Q: What does PET-OMat-S (machine-learned potential) give for ZrTa2Rh9 [P-3m1]?
A: The cell volume per atom is 15.0 Å³ per atom.